| Compound | Space group | Case | Method | Result |
|---|---|---|---|---|
| Pd2AlSn | P21/c, no. 14 | (2+2) SL | r2SCAN | avg. distance from Sn to its 6 NNs 2.745 angstrom; avg. distance from Al to its 6 NNs 2.553 angstrom |
| Co2Zn2SnGe | Cm, no. 8 | (2+2) SL | r2SCAN | avg. distance from Sn to its 6 NNs 2.583 angstrom; avg. distance from Ge to its 6 NNs 2.524 angstrom |